| compound | space group | case | functional | remark | result |
|---|---|---|---|---|---|
| 3C-silicon carbide | F-43m | rhenium incorporated on the carbon sublattice, 1 × 10²⁰ defects per cm³ in the +1 charge state, 2 unpaired spins each, rhenium displaced from the lattice site on relaxation, excluding scattering by free carriers | r2SCAN + T-matrix and Boltzmann transport | this method missed its lab check on dopants that give free carriers; the defect's scattering is probably a little low; leaves out scattering by the defect's spin or reorientation | average phonon-defect relaxation rate 1/τ at 2 THz, force-constant change only 0.17 ns⁻¹; average phonon-defect relaxation rate 1/τ at 3 THz, force-constant change only 0.98 ns⁻¹; average phonon-defect relaxation rate 1/τ at 4 THz, force-constant change only 3.8 ns⁻¹; average phonon-defect relaxation rate 1/τ at 6 THz, force-constant change only 40 ns⁻¹; average phonon-defect relaxation rate 1/τ at 8 THz, force-constant change only 190 ns⁻¹; average phonon-defect relaxation rate 1/τ at 12 THz, force-constant change only 140 ns⁻¹ |
| elementary step *N2H4 → 2 *NH2 on Ru(0001) in the presence of 2.9 preadsorbed CH2CHCH2 species per nm² | - | cell cross-section 1.02 nm^2 | harmonic transition-state theory on r2SCAN+rVV10//rev-vdW-DF2 | the same calculation in rev-vdW-DF2 missed its lab check on clean surfaces' barriers | log10 of the forward rate constant in s⁻¹ at 200 °C 9.9; log10 of the forward rate constant in s⁻¹ at 300 °C 10.4; log10 of the forward rate constant in s⁻¹ at 400 °C 10.8; log10 of the reverse rate constant in s⁻¹ at 300 °C, per site at unit coverages -9.1 |
| non-crystalline SiO2 bearing 4.1 fluorine atoms per nm² | - | etch step (*O)SiF3 + *Si-F → *O-*Si + SiF4(g), where the two that stay were already bonded before the step (SiF4 leaving, with a neighbour's F; once the site has reacted with 1 HF), reaction site: Si, initial bonds to F: 1.56, 1.57 and 1.57 Å, to O: 1.61 Å, bond broken: 1.61 Å, cell area: 1.45 nm² | HSE06-D3(BJ)//r2SCAN+rVV10 with a CCSD(T) cluster correction | r2SCAN+rVV10 missed its lab check on barriers; one patch of a glass that a learned potential made; one site of one small amorphous model; the products lie above the transition state; the saddle covers only part of the step; the saddle may be that of another motion; the surface is metastable, as it has a lower form | ΔE‡ 2.92 eV; overall reaction barrier, taken as the greatest climb from any state to a later one on the energy profile including desorption 3.34 eV |
| pristine W(110) | - | C atom (in CH3; bonded to 3 H, and to 3 W of the surface) of the adsorbed product of the step NMe2* → NMe* + CH3* (earlier: NMe2 is adsorbed alone), adsorbate coverage of 0.88 per nm² | r2SCAN on r2SCAN+rVV10 geometries | the product may have lower forms | net Bader charge of the carbon atom in the ground state -0.58 e; QTAIM charge of C in the presence of the core hole, including the hole's charge -1.29 e; adsorbate's uptake of Bader electrons in response to core ionisation (overstates the charge transfer) 0.62 |
| second transition state in the aqueous cleavage of the Ge-Ge bond of GeH-Ge at a corner of a ten-atom cage cut from germanium and capped with H, as on a (111) face (a cluster model of germanium) by water | - | 3 further explicit waters, in pure water, direct path with no adduct; at this point: H transfer | ωB97M-V/SMD//B3LYP-D4 | - | net atomic charge of the germanium centre from intrinsic atomic orbitals 0.54 e; net atomic charge of the leaving Ge from IAO population analysis -0.14 e |
| clean wurtzite ZnO(10-10) surface | - | reaction Ta(NMe2)5 → Ta(NMe2)4* + NMe2* (dissociative adsorption), periodic surface cell, 1.34 nm² | RPBE//r2SCAN+rVV10 | r2SCAN+rVV10 missed its lab check on barriers; a lower path may exist; crowded by its periodic images | forward reaction barrier from the adsorbed state 0.21 eV; transition state energy with respect to the isolated reactants 1.34 eV; energy barrier of the reverse step 0.99 eV; overall activation energy, largest rise from any state to a later one 1.34 eV |
| corundum (alumina) | - | pair made of calcium incorporated on the aluminum sublattice and copper in an interstitial position, charge +1, spin 1/2, about C1 symmetry, nucleus: Al with 6 O at 1.81 to 2.01 Å and 1 Cu at 2.23 Å, 2.23 Å from the atom with the most spin | PBEsol on HSE06 geometries | - | aluminum-27 nuclear quadrupole coupling eQV_zz/h -2.50 MHz; Voronoi spin population of the atom -0.003 electrons |
| zinc-blende gallium arsenide | - | molybdenum incorporated on the gallium sublattice, μ_tot(q = +1) = 2 μB, μ_tot(q = 0) = 1 μB | HSE06 hybrid DFT | the spin is unsure; such values missed their lab check | emission FWHM at 0 K for electron capture in charge state +1 0.10 eV; emission bandwidth at 0 K for hole capture by a center of charge 0 0.10 eV |